Simulation summary

At the DFT-PBEsol level, Pca2₁ Hf0.5Zr0.5O2 with Ge on 6.25% and Ti on 6.25% of the cation sites (no applied stress, one quasirandom Hf14Zr14Ge2Ti2O64 supercell, lowest-energy route found for polarity inversion of 32 f.u., path unconstrained) (remark: not checked against measurements; may be too low; the saddle is unconfirmed) shows a ΔEsw (switching barrier) of 11.0 meV per formula unit.
At the r²SCAN+rVV10 level, the wurtzite polymorph of Al0.75Sc0.25N with 2.08 vacancies per 100 cation sites charge-balanced by 2.08 vacancies per 100 N sites (stress-free, single Al35Sc12N47 special quasirandom structure, collective polarization reversal through the hexagonal-BN-like intermediate) (remark: not checked against measurements) shows a ΔEsw (switching barrier) of 90.0 meV per formula unit and an energy of the switched state relative to the initial state, with the dopant sites unchanged of 2.3 meV per formula unit.